Simulation summary

rev-vdW-DF2//r2SCAN+rVV10 gives the etch step (*Si)2(*SiH)SiF + HF(g) → (*Si)2SiF2 + *SiH2 (HF breaking the Si-Si dimer bond; biaxially strained by -2%) on mono-H-terminated Si(100)-(2×1) (one H bonded to each dimer atom) (A = 1.14 nm² per surface cell) (remark: r2SCAN+rVV10 missed its lab check on barriers) an Ea from the adsorbed state of 1.41 eV, a saddle-point energy relative to the separated reactants of 1.08 eV and a reverse barrier of 2.44 eV. HSE06-D3(BJ)//r2SCAN+rVV10 gives the etch step (*O)2SiF2 + CHF3(g) → (*O)SiF3 + *OCHF2 (CHF3 breaking the Si-O back bond; once the site has reacted with 1 HF) on α-cristobalite SiO2(101) with 4.9 F per nm² (1.63 nm² cell) (remark: r2SCAN+rVV10 missed its lab check on barriers) an Ea (from the adsorbed state) of 2.92 eV, a saddle-point energy relative to the separated-reactant asymptote of 2.75 eV, a reverse barrier of 2.49 eV and an overall energy barrier (largest rise from any state to a later one) of 2.92 eV.